Computed values

With r2SCAN+D3(BJ)-ATM, we obtain for Sr4PBiO (I4mm, No. 107) a volume of 29 Å³/atom.

Calculations on Rb2PdAs2 (rubidium palladium arsenide) (Cmcm, No. 63) with optB88-vdW (remark: doubtful: it includes the strain energy of another functional's geometry) yield a formation energy of -0.5 eV/atom.

Calculations on D022 VPd3 (I4/mmm) (+2% biaxial strain in the (001) plane) with r²SCAN yield a lowest optical phonon at the zone centre (negative if imaginary) of 140.8 cm⁻¹.

With mBJ, we obtain for pyrophyllite dehydroxylate (Al2Si4O11) (+1.5% [010] uniaxial strain) a calculated band gap of 6.8 eV.